Calculated properties

6H-SiC (P6_3mc), Ge incorporated on the C sublattice (site 3 of 3), 1 in 24 / r2SCAN / length of lattice vector a 3.114 Å / lattice parameter c 15.29 Å / average bond length at the dopant site (4 nearest neighbors) 2.142 Å / lattice volume change on a per-atom basis 3.516 %
stannite Cu2CdGeSe4 (I-42m), Sc incorporated on the Cd sublattice, 1 in 5 / PBEsol (remark: doubtful: the moment doesn't fit the electron count, so bands are partly filled on this k-mesh) / total magnetic moment per cell 0.630 μ_B / largest local magnetic moment (spin contribution) 0.165 μ_B
GaAl5P4As2 (P3m1), Zn substituting for Al (site 1 of 5), 5% Zn / PBEsol (remark: doubtful) / total magnetic moment per cell 0.423 μ_B / largest local magnetic moment (spin contribution) 0.042 μ_B
Ba5Ga5Si (P-6m2), Sn substituting for Si, 1 in 4 / HSE06 (remark: doubtful) / DOS near EF (about ±0.4 eV) 0.262 states/eV per atom
TaPtCuZn (F-43m), (110) surface, 8.7 Å film / PBEsol / surface energy 2.10 J/m²
Y6Bi5Te (C2/m), (010)-oriented surface, 19.8 Å film / HSE06 (remark: doubtful: it includes the strain energy of another functional's geometry) / surface energy 1.06 J/m²
SrAu2P (I-4m2), (100)-oriented surface, 4.3 Å film / BEEF-vdW / DOS near EF (about ±0.2 eV) 0.603 states/eV per atom
RbK2SnSb3 (Cm), (010)-oriented surface, 8.6 Å film / LDA (remark: doubtful: it includes the strain energy of another functional's geometry) / surface energy 0.48 J/m²